Calculated properties

symmetric [010] tilt grain boundary on the (401) plane in rutile SnO2
functional: DFT-r2SCAN
remark: a lower structure may exist
nearest-neighbour O–O distance: 2.52 Å
min. O–Sn distance, d_min: 1.93 Å
nearest-neighbour Sn–Sn distance: 3.06 Å

(120) twin boundary in monoclinic ZrO2
functional: DFT-r2SCAN
nearest-neighbour O–O distance: 2.44 Å
min. O–Zr distance, d_min: 1.97 Å
nearest-neighbour Zr–Zr distance: 3.18 Å